[HSE] gallium(III) arsenide, N incorporated on the As sublattice complexed with an As vacancy (N_{As}–V_{As}), charge 0, spin 1/2, about C1 symmetry, nucleus: As with 4 Ga at 2.44 to 2.56 Å, 2.56 Å from the atom with the most spin (remark: this charge is never the stable one; the sign means little, as η is near 1): eQV_zz/h at the ⁷⁵As nucleus = 28.3 MHz, asymmetry parameter η = 0.94
[GGA-PBEsol] H at the [001] Σ13 (320) symmetric tilt grain boundary in fcc Cu, one segregated atom for every 0.69 nm² of boundary (remark: only its sign in r2SCAN was checked against measurements): free-surface minus interface segregation energy per solute atom (Rice-Wang, negative = embrittling), with the most stable site on either fracture surface = -0.39 eV
[r2SCAN-D4//PBE0-D3(BJ)] gas-phase reaction InMe2Cl + H2O → InMeCl(OH) + CH4 (remark: not checked against measurements): 298 K reaction enthalpy = -57.8 kJ mol⁻¹
[r²SCAN] pristine Si(100) in the p(2×2) asymmetric-dimer structure, one impact of a neutral 15 eV Ar atom, at normal incidence, aiming point 0.1 Å from the highest Si atom, line of incidence 0.10 Å from surface Si and 1.82 Å from Si at a depth of 1.4 Å, substrate at 0 K (remark: not checked against measurements; one trajectory, not a mean; too near zero to tell its sign): energy of the relaxed post-impact slab and all outgoing species at rest, relative to the initial slab plus the isolated projectile = 0.46 eV
[PBEsol + non-self-consistent spin-orbit coupling on rescaled r2SCAN geometries] molybdenum (space group Im-3m), unsupported nanowire of diameter 1.27 nm with its axis along [110], made, 36-atom repeat unit, axial transport at 300 K (remark: not checked against measurements; the k-mesh may miscount a channel): ballistic Landauer conductance = 12.4 G₀, Sharvin conductance per unit cross section G_Sh/A = 0.771 ×10¹⁵ S/m², bulk-normalized ballistic conductance per area = 0.631, conductivity relative to bulk at the same constant relaxation time = 0.213
[PBE0-D3(BJ)/SMD//B3LYP-D4] Si–Si bond-breaking reaction in H2O solution between the OH⁻ anion and the Si(OH)-Si backbond of the H-saturated Si9 single-dimer cluster representing the Si(100) surface, plus 3 explicit H2O, etchant conc. 1 M, proceeding associatively (remark: this method missed its lab check): ΔG of the product complex vs. separated reactants (25 °C) = -78.7 kJ mol⁻¹
[ωB97M-V//ωB97X-D3(BJ)] gas-phase dissociation Ga(EtCp)Me⁺ → Ga(EtCp)⁺ + CH3 (remark: not checked against measurements): E_diss at 0 K = 2.91 eV
[LDA] 5-layer stack of WS2 in AbA BcB CbC BcB CbC stacking, stacking sequence read from the bottom up, capital letters denote anions (remark: not checked against measurements): interlayer gap d between layers 1 and 2 from the bottom, measured between facing atomic planes = 2.941 angstrom, interlayer gap d between layers 2 and 3 from the bottom, measured between facing atomic planes = 2.950 angstrom, interlayer gap d between layers 3 and 4 from the bottom, measured between facing atomic planes = 2.952 angstrom, interlayer gap d between layers 4 and 5 from the bottom, measured between facing atomic planes = 2.946 angstrom